| formula | symmetry | theory | electron MFP at 300 K from r²SCAN [nm] |
|---|---|---|---|
| TiNbS2 | P-6m2, no. 187 | phonons alone in r²SCAN, at 300 K | 6.1 |
| CsPd2Sb2 | C2/m, no. 12 | phonons alone in r²SCAN, at 300 K | 6.5 |
| TiNb2 | P-3m1, no. 164 | phonons alone in r²SCAN, at 300 K | 1.7 |
| NbBeB | I41md, no. 109 | phonons alone in r²SCAN, at 300 K | 58.1 |
| Sc2B2S | R-3m, no. 166 | phonons alone in r²SCAN, at 300 K | 10.9 |
| LiIr3 | Imm2, no. 44 | phonons alone in r²SCAN, at 300 K | 6.1 |
| BaRhH2 | P4/mmm, no. 123 | phonons alone in r²SCAN, at 300 K | 30.8 |
| LaMgZn2 | Fm-3m, no. 225 | phonons alone in r²SCAN, at 300 K | 8.1 |
| LaNi4Ga | P-6m2, no. 187 | phonons alone in r²SCAN, at 300 K | 5.8 |
| LaNiAsH | P4/nmm, no. 129 | phonons alone in r²SCAN, at 300 K | 2.1 |
| Sc2PtAuSb2 | P-4m2, no. 115 | phonons alone in r²SCAN, at 300 K | 1.8 |
| Sc3AlO | Pm-3m, no. 221 | phonons alone in r²SCAN, at 300 K | 4.6 |
| LiCu2Sn | P63/mmc, no. 194 | phonons alone in r²SCAN, at 300 K | 19.1 |
| BaMg2Ag4Ge2 | P4/mmm, no. 123 | phonons alone in r²SCAN, at 300 K | 12.4 |
| Zr2SiAs3 | P-4m2, no. 115 | phonons alone in r²SCAN, at 300 K | 7.5 |
| MgIr3Al2 | Cmmm, no. 65 | phonons alone in r²SCAN, at 300 K | 74.9 |
| ThBiPo | P4/nmm | phonons alone in r²SCAN, at 300 K | 9.1 |
| LaPtGe | I41md, no. 109 | phonons alone in r²SCAN, at 300 K | 2.2 |
| LaPdSiH | P4/nmm, no. 129 | phonons alone in r²SCAN, at 300 K | 5.2 |
| B2 NiGa | Pm-3m | phonons alone in r²SCAN, at 300 K | 9.3 |
| AcB6 | Pm-3m, no. 221 | phonons alone in r²SCAN, at 300 K | 34.2 |
| Re3Os | P63/mmc | phonons alone in r²SCAN, at 300 K | 5.4 |
| SrCu2 | P6/mmm, no. 191 | phonons alone in r²SCAN, at 300 K | 19.6 |
| Pt2InSb | P-6m2, no. 187 | phonons alone in r²SCAN, at 300 K | 11.8 |